r2SCAN+rVV10 gives the reaction Hf(NMe2)4 → C8H23HfN4* + H* (by C-H scission; Hf(NMe2)4 = tetrakis(dimethylamido)hafnium) at a full inhibitor layer of butyl(dimethylamino)dimethylsilane (bound by SiMe2(nBu)(NMe2) → SiC8H20N* + ½ H2; 2.0 per nm²), less one molecule per cell, on W (110), bare (in-plane cell area 1.48 nm²) a reacting C-H distance at the transition state of 1.56 Å, a reacting H-W distance at the transition state of 1.86 Å and a reacting C-W distance at the transition state of 2.33 Å. r2SCAN+rVV10 predicts that the reaction Ru(EtCp)2 → C14H17Ru* + H* (by C-H scission; Ru(EtCp)2 = bis(ethylcyclopentadienyl)ruthenium) at a full inhibitor layer of diethyl disulfide (bound by Et2S2 → 2 C2H5S*; 2.5 per nm²), less one molecule per cell, on Ru (0001), bare (in-plane cell area 1.57 nm²) has a reacting C-H distance at the transition state of 1.50 Å, a reacting H-Ru distance at the transition state of 2.08 Å and a reacting C-Ru distance at the transition state of 2.17 Å.